hydroxylated monoclinic ZrO2(-111), with 4.5 bridging OH per nm², C atom (bonded to 2 C and O) of intact adsorbed hexafluoroacetylacetone (enol), coverage 0.75 per nm² / r2SCAN ΔSCF on r2SCAN+rVV10 geometries (remark: not checked against measurements; at best metastable, as a reacted form is lower; a bond of the surface opens) / ΔE_B(C 1s) vs. C bonded to O and 2 C in Hhfac(g) (heavy-neighbor distances 1.23, 1.43 and 1.54 Å): -2.52 eV / initial-state part of the C 1s shift (relative to C bonded to O and 2 C in gaseous Hhfac, 1.23, 1.43 and 1.54 Å from its heavy neighbours): -1.24 eV / final-state (screening) part of the C 1s shift (relative to C bonded to O and 2 C in gaseous Hhfac, 1.23, 1.43 and 1.54 Å from its heavy neighbours): -1.28 eV
O(2×1)/Mo(110) with threefold-hollow adsorption at θ_O = 0.5, C atom (bonded to 2 H and C, and to 3 Mo of the surface) of intact adsorbed C2H4, coverage 0.89 per nm² / PBEsol ΔSCF on r2SCAN+rVV10 geometries (remark: not checked against measurements; a bond of the surface opens) / C 1s core-level shift relative to C bonded to 2 H and one C in gas-phase C₂H₄ after adding the work function of the adsorbate-free surface: -1.62 eV